Calculated properties

| compound | symmetry | system | functional | result |
|---|---|---|---|---|
| TiPtSi2 | Pmn21, no. 31 | (100) slab, 6.1 Å thin film | GGA-PBE | density of states within about 0.2 eV of the Fermi level 0.628 states/eV per atom |
| ordered In0.75Ga0.25P | P-43m, no. 215 | - | PET-OMat-S (machine-learned potential) | volume 25.0 Å³ per atom |